Calculated properties

Q: What does rigid-ion Morse (force field) give for 2H-CuAlO2 (space group P63/mmc) (+6.75% shear strain between [1-100] and [0001])?
A: The energy difference ΔE with respect to the unstrained lattice is -3.931 meV atom⁻¹ and the shear component of the stress tensor is -1.767 GPa.

Task: estimate the PET-MAD-S 1.6 (machine-learned potential) result for tetragonal magnesium cadmium mercury telluride MgCd₂Hg₂Te₅ (space group I4̄m2) (-2% axial strain in the [001] direction).
Answer: energy difference ΔE with respect to the unstrained lattice 0.662 meV atom⁻¹ and uniaxial tensile stress (negative in compression) -0.308 GPa